Task: estimate the PBEsol result for W₃V₄ (I4/mmm) (remark: without LO-TO splitting).
Answer: maximum zone-center phonon frequency (no LO-TO splitting) 313 cm⁻¹

Q: What does LDA give for the (001) facet of VO₂(R) (5.6 Å film)?
A: The density of states within about 0.2 eV of the Fermi energy is 0.648 states/eV per atom, the spin polarization P close to the Fermi level is 57.83 % and the maximum site-projected spin moment is 0.987 μ_B.

Q: What does r2SCAN give for a (10-10)-oriented In₃Pd₂PtY₃ surface (P-62m) (6.6 Å film)?
A: The average nearest-neighbor distance ⟨dNN⟩ is 2.802 angstrom, the film thickness measured between the outermost atomic centers is 4.900 angstrom and the minimum atomic pair distance r_min is 2.710 angstrom.

Task: estimate the r2SCAN result for NiCu₅Pt₂Fe₂ (Pm) (remark: doubtful: it includes the strain energy of another functional's geometry).
Answer: formation energy per atom 0.00 eV atom⁻¹

Task: estimate the HSE06 result for Tl₂PdCl₆ (Fm-3m).
Answer: calculated energy band gap 2.28 eV

Q: What does PET-OMat-S (machine-learned potential) give for a neutral W-on-Ni antisite in WNi2 (P6/mmm) (36-atom cell, Ni-rich)?
A: The defect formation energy is 1.73 eV.

Q: What does r2SCAN give for K₄Si₂As₃P (Cm)?
A: The average distance from P to its 2 nearest neighbors is 2.266 angstrom and the average distance from As to its 2 nearest neighbors is 2.383 angstrom.

Q: What does PBEsol+DMFT give for a substitutional Ti impurity at the Hf site (TiHf) in IrFeHf₂ (Fm-3m) (1 in 16)?
A: The largest screened d-shell local moment in the paramagnetic phase is 1.050 μ_B and the largest instantaneous d-electron local moment is 1.919 μ_B.